formula  case  functional  remark  result
SiO2 on Si(001) (model 2)  O vacancy (charge 0; 0.9 Å into the Si from the interface; nearest its centre are Si at 1.3 Å, Si at 1.4 Å and O at 2.1 Å) in a stack  PBEsol on HSE06 geometries  atoms' shifts narrowly missed their lab check; one small model of the interface  initial-state shift in the 2p binding energy of one silicon atom caused by the defect centered 3.3 Å away 0.11 eV; initial-state shift in the 2p binding energy of one silicon atom caused by the defect centered 3.4 Å away 0.08 eV; initial-state shift in the 1s binding energy of one oxygen atom caused by the defect centered 3.6 Å away 0.00 eV; initial-state shift in the 2p binding energy of one silicon atom caused by the defect centered 3.6 Å away 0.10 eV; initial-state shift in the 2p binding energy of one silicon atom caused by the defect centered 3.7 Å away -0.08 eV; initial-state shift in the 1s binding energy of one oxygen atom caused by the defect centered 3.8 Å away 0.01 eV
HfO2/SiO2 (IL)/Si(001)  Si dangling bond (backed by three Si) (charge 0; spin moment 1 μB; 0.6 Å into the Si from the Si/SiO2 interface at the channel's upper face; nearest its centre are Si at 0.0 Å, Si at 2.3 Å and Si at 2.4 Å) in a stack  PBEsol on HSE06 geometries  atoms' shifts narrowly missed their lab check; one small model of the interface  initial-state shift in the 2p binding energy of one silicon atom caused by the defect centered 0.0 Å away 0.18 eV; initial-state shift in the 2p binding energy of one silicon atom caused by the defect centered 2.3 Å away 0.04 eV; average initial-state Si 2p BE shift due to the defect for 2 atoms 2.4 Å from its center 0.03 eV; initial-state shift in the 2p binding energy of one silicon atom caused by the defect centered 3.4 Å away 0.05 eV; initial-state shift in the 1s binding energy of one oxygen atom caused by the defect centered 3.5 Å away 0.00 eV; initial-state shift in the 2p binding energy of one silicon atom caused by the defect centered 3.5 Å away 0.03 eV